Calculated properties

At the r2SCAN+rVV10 level, the reaction [C4H9S]* + ZrCp(NMe2)3 → NMe2* + [C4H9S]Zr(C5H5)(NMe2)2 (ZrCp(NMe2)3 = (cyclopentadienyl)tris(dimethylamido)zirconium) at a full inhibitor layer of butanethiol (bound by BuSH → C4H9S* + ½ H2; 6.1 per nm²) on W(110) (clean surface) (slab cell with a surface area of 1.48 nm²) (remark: not checked against measurements; an inhibitor lifts off the surface, over an unknown barrier; from a constrained structure, not a true saddle) shows a transition-state level, with the zero of energy at the separated reactants of 8.35 eV and an activation barrier relative to the adsorbed state of 8.84 eV. According to rev-vdW-DF2//r2SCAN+rVV10, the reaction [C6H5O]* + Ru(tmm)(CO)3 → [C6H5O]Ru(tmm)(CO)2* + CO (Ru(tmm)(CO)3 = tricarbonyl(trimethylenemethane)ruthenium) at a full inhibitor layer of phenol (bound by phenol → C6H5O* + ½ H2; 5.6 per nm²) on bare TiN(100) (1.78 nm² cell) (remark: not checked against measurements; from a constrained structure, not a true saddle; other bonds change too) has a transition-state level, with the zero of energy at the separated reactants of 11.43 eV and an activation barrier relative to the adsorbed state of 11.78 eV. According to HSE06-D3(BJ)//r2SCAN+rVV10, the reaction O-H* + MoO2(acac)2 → O-MoO2(acac)* + Hacac (MoO2(acac)2 = bis(acetylacetonato)dioxomolybdenum) at a full inhibitor layer of acetylacetone (enol) (bound by Hacac + OH* → C5H7O2* + H2O; 3.6 per nm²), less one molecule per cell, on amorphous Al2O3 with 7.2 OH per 100 Å² of surface (slab cell with a surface area of 1.11 nm²) (remark: not checked against measurements; one patch of a glass that a learned potential made; the inhibitors move aside, over an unknown barrier; the slab has a lower form; the top may be a constrained point on the way into the layer) has a transition-state level, with the zero of energy at the separated reactants of 0.11 eV. According to r2SCAN+rVV10, the reaction O-[C4H12NSi]* + Hf(OiPr)4 → O-Hf(OiPr)3* + [C4H12NSi]OiPr (Hf(OiPr)4 = tetraisopropoxohafnium) at a full inhibitor layer of bis(dimethylamino)dimethylsilane (bound by SiMe2(NMe2)2 + H* → SiC4H12N* + C2H7N; 1.7 per nm²) on amorphous HfO2 with 6.7 OH per 100 Å² of surface (slab cell with a surface area of 1.19 nm²) (remark: not checked against measurements; one patch of a glass that a learned potential made) has a transition-state level, with the zero of energy at the separated reactants of 0.97 eV, a ΔE, separated reactants → adsorbed products of -1.01 eV and an energy of the separated products relative to the separated reactants of -0.25 eV. According to rev-vdW-DF2//r2SCAN+rVV10, the reaction Ru(EtCp)2 → RuC14H17* + H* (Ru(EtCp)2 = bis(ethylcyclopentadienyl)ruthenium) at a full inhibitor layer of (dimethylamino)trimethylsilane (bound by SiMe3(NMe2) → SiC3H9* + C2H6N*; 0.7 per nm²) on dried amorphous SiO2, with strained, exposed Si and 1.4 free OH per nm² (1.45 nm² cell) (remark: not checked against measurements; an unconfirmed saddle; one patch of a glass that a learned potential made; the slab has a lower form) has a transition-state level, with the zero of energy at the separated reactants of 1.01 eV and an activation barrier relative to the adsorbed state of 1.98 eV. According to optB88-vdW//r2SCAN+rVV10, the reaction [C9H15N2]* + HfCl4 → Cl* + [C9H15N2]HfCl3* at a full inhibitor layer of 1,3-diisopropylimidazol-2-ylidene (bound by IiPr → C9H15N2* + ½ H2; 1.9 per nm²) on bare Ru(0001) (1.57 nm² cell) (remark: not checked against measurements) has a transition-state level, with the zero of energy at the separated reactants of 1.63 eV, an activation barrier relative to the adsorbed state of 2.24 eV and a ΔE, separated reactants → adsorbed products of 0.13 eV. At the rev-vdW-DF2//r2SCAN+rVV10 level, the reaction [C6H6N]* + Ru(dmpd)2 → dmpd* + [C6H6N]Ru(dmpd) (Ru(dmpd)2 = bis(2,4-dimethylpentadienyl)ruthenium) at a full inhibitor layer of aniline (bound by aniline → C6H6N* + ½ H2; 5.4 per nm²) on Cu(111) (clean surface) (slab cell with a surface area of 1.48 nm²) (remark: not checked against measurements; a surface atom is drawn up, over an unknown barrier; an inhibitor lifts off the surface, over an unknown barrier; from a constrained structure, not a true saddle) shows a transition-state level, with the zero of energy at the separated reactants of 2.84 eV and an activation barrier relative to the adsorbed state of 3.30 eV. According to r2SCAN+rVV10, the reaction O-H* + Ru(EtCp)2 → O-Ru(EtCp)* + EtCpH (Ru(EtCp)2 = bis(ethylcyclopentadienyl)ruthenium) at a full inhibitor layer of butanethiol (bound by BuSH + OH* → C4H9S* + H2O; 3.8 per nm²), less one molecule per cell, on non-crystalline RuO2 skin on Ru(0001) carrying 3.8 OH groups per nm² (native oxide of ruthenium, modelled) (slab cell with a surface area of 1.57 nm²) (remark: not checked against measurements; a spectator ligand has slipped on or left its metal; an unconfirmed saddle; its electronic state is in doubt; one patch of a glass that a learned potential made; the reference layer relaxed to a lower form) has a transition-state level, with the zero of energy at the separated reactants of 2.83 eV and an inhibitor-induced shift in transition-state energy (inhibited minus uninhibited surface, each at its best site) of 2.55 eV.